Simulation summary

Task: estimate the r2SCAN+rVV10 result for a loss peak (mostly the O-H stretch of hydrogen-bonded OH bonded to two Hf) in the infrared difference spectrum (after less before, reacting groups only, field normal to the surface, 20 cm-1 line width) of the step O-H* + Si(nPr)Cl3 → O-Si(nPr)Cl2* + HCl on hydroxylated ($\bar{1}$11) face of monoclinic-phase HfO$_2$ with singly coordinated OH at 2.3 nm⁻² and bridging OH at 2.3 nm⁻² (1.3 nm² cell) (remark: such values missed their lab check in r2SCAN+rVV10; the product may have lower forms).
Answer: harmonic normal-mode frequency 3110 cm^-1

Task: estimate the rev-vdW-DF2 result for the band of the antisymmetric C-H stretch of CH2 bonded to C and Ir (one mode per cell) at the reacting site after the step Ru(EtCp)2 → C14H17Ru* + H* (Ru(EtCp)2 dissociates at a C-H bond of an ethyl's CH3) on bare Ir(111) (1.0 nm² cell) (remark: such values missed their lab check in r2SCAN+rVV10; the product may have lower forms).
Answer: harmonic normal-mode frequency 2951 cm^-1

Task: estimate the rev-vdW-DF2 result for the band of the symmetric stretch of H bonded to Ru and Si (mixed with the antisymmetric stretch of H bonded to Ru and Si; one mode per cell) at the reacting site after the step Si-H* + Ru(EtCp)(dmpd) → Si-Ru(EtCp)* + Hdmpd (dmpd = 2,4-dimethylpentadienyl) on Si(100)-(2×1), with one H on each dimer atom (1.2 nm² cell) (remark: the product may have lower forms).
Answer: harmonic normal-mode frequency 1579 cm^-1

Task: estimate the GGA-PBEsol result for the band of the Si-O stretch of OH bonded to Si (mixed with the bend of OH bonded to Si; motion of the slab's own bonds; the higher in wavenumber of 2 such; one mode per cell) at the reacting site after the step O-H* + SiMe3(OEt) → O-SiMe2(OEt)* + CH4 on amorphous SiO2 with 4.1 OH per nm² (1.5 nm² cell) (remark: such values missed their lab check in r2SCAN+rVV10; one small patch, and a learned potential made the glass; the product may have lower forms).
Answer: harmonic normal-mode frequency 992 cm^-1

Q: What does rev-vdW-DF2 give for the band of the up-and-down vibration of H bonded to three Ru (one mode per cell) at the reacting site after the step Pt(MeCp)Me3 → C9H15Pt* + H* (Pt(MeCp)Me3 dissociates at a C-H bond of the ring's methyl) on bare Ru(0001) (1.0 nm² cell) (remark: such values missed their lab check in r2SCAN+rVV10; the product may have lower forms)?
A: The harmonic normal-mode frequency is 1087 cm^-1.

Task: estimate the PBEsol at r2SCAN's lattice result for substitutional B on the Ga site paired with substitutional Fe on the Ga site in GaN (charge 0, C1 symmetry, local vibrational mode: the 3rd highest of 7) (remark: may lie within the host's longitudinal optical band).
Answer: mode frequency (harmonic) 737 cm^-1

Task: estimate the PBEsol at r2SCAN's lattice result for substitutional Hf on the Al site paired with the O self-interstitial in alpha-Al$_2$O$_3$ (charge -1, C1 symmetry, local vibrational mode: the 2nd highest of 3, mostly of atoms other than the defect's O) (remark: its lab check passed, but had no case like this).
Answer: harmonic mode frequency ω (80-site supercell, Brillouin zone sampled at one point) 930 cm^-1

Task: estimate the r2SCAN+rVV10 result for the band of the bend of SiH bonded to two Cl and Ge (the higher in wavenumber of 2 such; one mode per cell) at the reacting site after the step SiH2Cl2(g) → SiHCl2* + H* (at the two atoms of one dimer (bare Ge and bare Ge)) on (2×1) reconstruction of clean Ge(001) (2.6 nm² cell) (remark: the product may have lower forms).
Answer: harmonic normal-mode frequency 779 cm^-1

Task: estimate the r2SCAN+rVV10 result for a loss peak (mostly the O-H stretch of OH bonded to Ga) in the infrared difference spectrum (after less before, reacting groups only, field normal to the surface, 20 cm-1 line width) of the step O-H* + O-Si(SiCl3)Cl2* → (O)2Si(SiCl3)Cl* + HCl (earlier: Si2Cl6 binds at O-H and loses Cl as HCl; SiCl3 = trichlorosilyl) on amorphous InGaZnO$_4$ slab bearing 6.9 OH per square nanometer of surface (1.2 nm² cell) (remark: such values missed their lab check in r2SCAN+rVV10; one small patch, and a learned potential made the glass; the product may have lower forms).
Answer: harmonic normal-mode frequency 3793 cm^-1

Task: estimate the r2SCAN meta-GGA result for substitutional F on the O site paired with substitutional Si on the La site in hexagonal La$_2$O$_3$ (charge 0, at a 4-fold site of O, C1 but nearly Cs symmetry, local vibrational mode: the 2nd highest of 2) (remark: its lab check passed, but had no case like this).
Answer: mode frequency (harmonic) 663 cm^-1 and harmonic vibrational frequency with silicon-30 substituted for the defect's silicon-28 atom 655 cm^-1

Task: estimate the RPBE at r2SCAN's lattice result for P on Ge's site next to a vacancy of O in α-quartz GeO2 [P3121] (charge -1, C1 symmetry, local vibrational mode: the 2nd highest of 7, mainly a stretch of O-P) (remark: its lab check passed, but had no case like this).
Answer: mode frequency (harmonic) 999 cm^-1

Task: estimate the GGA-PBEsol result for the band of the antisymmetric deformation of CH3 bonded to two Si (mixed with the antisymmetric deformation of CH3 bonded to N; the higher in wavenumber of 2 such; one mode per cell) at the reacting site after the step SiMe3(NMe2) → SiMe3* + NMe2* on clean (0001) surface of the β polymorph of Si$_3$N$_4$ (1.5 nm² cell) (remark: such values missed their lab check in r2SCAN+rVV10; the product may have lower forms).
Answer: harmonic normal-mode frequency 1391 cm^-1